Computed values

formula & case & theory & remark & result \\
\hline
La$_{2}$O$_{3}$(0001) (hexagonal phase, clean surface) & N atom (bonded to 2 C and Si, and to La of the surface) of intact adsorbed SiMe3(NMe2), at a coverage of 0.83/nm² & r2SCAN ΔSCF on r2SCAN+rVV10 geometries & not checked against measurements & initial-state contribution to the N 1s core-level shift relative to N bonded to 2 C and Si in gas-phase SiMe3(NMe2) 1.02 eV \\
Al(111) (clean surface) & N atom (bonded to 2 C and Hf; one of 2 alike) of intact adsorbed HfCp(NMe2)3, at a coverage of 0.91/nm² & r2SCAN ΔSCF on r2SCAN+rVV10 geometries & not checked against measurements & initial-state part of the N 1s shift (relative to N bonded to 2 C and Hf in gaseous HfCp(NMe2)3, a mean over 3 such atoms, after adding the adsorbate-free surface's work function) 1.75 eV \\
hydroxylated α-Al$_{2}$O$_{3}$(0001) (15.3 bridging OH/nm²) & N atom (in C4H12N2Sb; bonded to 2 C and Sb; accepting an H bond from O; one of 2 alike) of the adsorbed product of the step O-H* + Sb(NMe2)3 → O-Sb(NMe2)2* + HNMe2, at a coverage of 0.73/nm² & r2SCAN ΔSCF on r2SCAN+rVV10 geometries & not checked against measurements; the product may have lower forms & initial-state part of the N 1s shift (relative to N bonded to 2 C and Sb in gaseous Sb(NMe2)3) -0.04 eV \\
clean (100) surface of TiN & N atom (bonded to 2 C and Hf) of intact adsorbed Hf(NEtMe)4, at a coverage of 0.56/nm² & r2SCAN ΔSCF on r2SCAN+rVV10 geometries & not checked against measurements & initial-state part of the N 1s shift (relative to N bonded to 2 C and Hf in gaseous Hf(NEtMe)4, after adding the adsorbate-free surface's work function) 0.10 eV \\